Computed values

CoNi3Si4 [Pm], ε_biax = +3% in the (100) plane, all other strains zero | PBEsol | density of states within about 0.2 eV of the Fermi level 0.296 states/eV per atom | energy relative to the unstrained cell 24.64 meV/atom | mean in-plane stress, positive in tension 10.47 GPa
ordered Hf0.2Ti0.8N [R-3m], -1% (0001) biaxial strain | PBE | density of states within about 0.2 eV of the Fermi level 0.417 states/eV per atom
SrAu2 [P6/mmm], -1.5% biaxial strain in the (0001) plane | r²SCAN | density of states within about 0.2 eV of the Fermi level 0.316 states/eV per atom | mean Fermi velocity 8.262 10⁵ m/s | energy relative to the unstrained cell 6.039 meV/atom | mean in-plane stress, positive in tension -2.385 GPa
WMo2ReS8, freestanding sheet, in-plane εxx = εyy = +2.4% | GFN1-xTB (tight binding) | density of states within about 0.2 eV of the Fermi level 0.276 states/eV per atom | energy relative to the unstrained cell 11.35 meV/atom | mean in-plane stress, positive in tension 2.412 N/m
Ti2AgZn [P4/mmm] | vdW-DF | density of states within about 0.2 eV of the Fermi level 1.101 states/eV per atom | mean Fermi velocity 3.165 10⁵ m/s | spin polarisation near the Fermi level -14.88 % | largest spin moment on one atom 0.463 μB
ordered PtSi0.25Ge0.75 [Pm], ε_biax = +3% in the (001) plane, all other strains zero | r²SCAN | density of states within about 0.2 eV of the Fermi level 0.256 states/eV per atom | energy relative to the unstrained cell 29.52 meV/atom | mean in-plane stress, positive in tension 9.083 GPa
Li2AgHF2 [P-3m1], -1.5% (0001) biaxial strain | PBEsol (remark: doubtful) | density of states within about 0.2 eV of the Fermi level 0.083 states/eV per atom
CaNiGeH [P4/nmm] | r²SCAN | density of states within about 0.2 eV of the Fermi level 0.335 states/eV per atom